DFT results

Calculations on Na3AgBr4 in Pm-3m, #221 with AM05 yield a calculated bandgap of 1.34 eV.

Calculations on TaWAl4 in P4/mmm, #123 with r2SCAN meta-GGA (remark: without LO-TO splitting) yield a highest optical phonon frequency at Γ of 357 1/cm.

Calculations on NaHgF2 in R-3m, #166 with SevenNet-l3i5 (machine-learned potential) (remark: doubtful: it relaxed to a cell whose proportions differ from the given one's by over 8%) yield a second-order elastic constant C11 of 31.09 GPa, a second-order elastic constant C12 of 18.98 GPa, a second-order elastic constant C13 of 29.07 GPa, a second-order elastic constant C33 of 77.29 GPa and a second-order elastic constant C44 of -0.13 GPa.

Calculations on In2GaAsSb2 in I-4m2, #119 with DFT-LDA yield a mean atomic volume of 29.7 Å3/atom.

With SCAN, we obtain for IrSn2 in Fm-3m, #225 a density of states N(E) averaged over approximately E_F ± 0.2 eV of 0.380 states/eV per atom.

Calculations on NaFeAs in P4/nmm, #129 with DFT (PBEsol) yield a mean atomic volume of 17.1 Å3/atom.

With r2SCAN meta-GGA, we obtain for MgCN2 in R-3m, #166 (under biaxial strain of +1.2% in the (0001) plane) a lattice strain Δd/d_0 of the (0001) planes of -0.353 %.

With PET-OMAD-S (machine-learned potential), we obtain for B2 RuGa in Pm-3m, #221 (lattice parameters set to RuAl values) a G_VRH of 94.39 GPa, a VRH-averaged elastic modulus E of 247.9 GPa, a second-order elastic constant C11 of 314.9 GPa, a second-order elastic constant C12 of 174.1 GPa, a second-order elastic constant C44 of 114.9 GPa and a Poisson's ratio (Voigt–Reuss–Hill average) of 0.313.